Calculated properties

Ga2Ba3Si2 (Immm, #71) by r2SCAN meta-GGA => mean Bader charge (Ba) 1.17 e, mean Bader charge (Ga) -0.46 e, mean Bader charge (Si) -1.29 e
In4La3Li2 (C2/m, #12) by r2SCAN meta-GGA => mean Bader charge (Li) 0.84 e, mean Bader charge (La) 1.17 e, mean Bader charge (In) -1.30 e
SnRu6Sc5 (Cmmm, #65) by r2SCAN meta-GGA => mean Bader charge (Sc) 1.50 e, mean Bader charge (Ru) -1.30 e, mean Bader charge (Sn) 0.29 e
IrAc2Cs2O7 (R-3c, #167) by r2SCAN meta-GGA => mean Bader charge (Cs) 0.83 e, mean Bader charge (Ac) 2.28 e, mean Bader charge (Ir) 2.21 e, mean Bader charge (O) -1.20 e